DFT results

PBEsol gives a neutral Y vacancy in cubic YRh3C (Pm-3m, No. 221) (40-atom cell, from the pure elements) a formation energy of 4.85 eV.
r²SCAN gives cubic Sc (Fm-3m, No. 225) an isotropic Poisson ratio (VRH) of 0.347, a polycrystalline longitudinal elastic wave velocity v_l of 5.030 km/s, a transverse sound velocity v_t of the polycrystalline aggregate of 2.436 km/s and a θ_D from elastic constants of 278.4 K. In experiments on Sc (P63/mmc), the longitudinal speed of sound is 5.57 km/s, the transverse speed of sound is 3.07 km/s and the Debye temperature is 345.3 K. In experiments on Sc (α, P63/mmc), the Poisson's ratio is 0.279.
r²SCAN predicts that tetragonal ScZrCu2 (P4/mmm, No. 123) has a density of states within about 0.2 eV of the Fermi energy of 0.990 states/eV per atom and a ⟨v_F⟩ of 2.985 10⁵ m/s.
PBEsol gives an ultrathin sheet of WMoTe3S (remark: doubtful) a density of states within about 0.4 eV of the Fermi energy of 0.260 states/eV per atom.
PET-OMat-S (machine-learned potential) gives orthorhombic ordered HgSe0.25Te0.75 (Pmm2, No. 25) a formation energy from the elements of -0.16 eV/atom.
PBEsol gives a neutral Ta vacancy (next to 1 C and 5 N) in monoclinic Ta3Nb3C2N4 (Cm, No. 8) (36-atom cell) a density of states within about 0.4 eV of the Fermi energy of 0.331 states/eV per atom.
MACE-MPA-0 (machine-learned potential) gives orthorhombic LaTaN2O (Fmmm, No. 69) a V/N of 13.3 Å³/atom.
PBE gives the (010) surface plane of monoclinic Sn2Ge2SeTe3 (Cm, No. 8) (4.3 Å film) a theoretical minimum direct band gap of 0.795 eV.
PBE+D3 predicts that trigonal Sn3S4Se2 (P3m1, No. 156) has a formation energy from the elements of -0.39 eV/atom.
PET-OMat-S (machine-learned potential) predicts that monoclinic CoPt3Si4 (Pm, No. 6) has a V/N of 14.4 Å³/atom.
PBEsol predicts that substitutional Pd on the Ni site in tetragonal IrCo2NiAl4 (P4/mmm, No. 123) (1 in 4) has a density of states within about 0.4 eV of the Fermi energy of 0.394 states/eV per atom, a spin polarisation of the electronic states near the Fermi level of 15.62 % and a largest local spin magnetic moment μ_spin of 0.470 μ_B.
PBEsol predicts that the (100) surface of marcasite-type RuAs2 (Pnnm) (10.9 Å film) has a mean distance to the closest neighbouring atom of 2.393 Å, a slab thickness d between the centres of the outermost atoms of 9.991 Å and a closest atom–atom distance of 2.353 Å.
LDA gives the (11-20) surface plane of wurtzite InSb (4.6 Å film) an electron affinity of 3.85 eV. When InSb (F-43m) is measured, the electron affinity is 4.59 eV (300 K).
PW91 gives CsRbB2C14 (Imm2) (remark: doubtful: it includes the strain energy of another functional's geometry) an E_mix (ref. CsBC7 and RbBC7, both Amm2) of 0.723 meV per atom.
MACE-MPA-0 (machine-learned potential) gives BaCd3O4 (Pm-3m) a V/N of 15.8 Å³/atom.
PBE gives the (110) surface of CoMn (Pm-3m) (6.0 Å film) (remark: doubtful: it includes the strain energy of another functional's geometry) a surface energy σ of 2.64 J/m^2.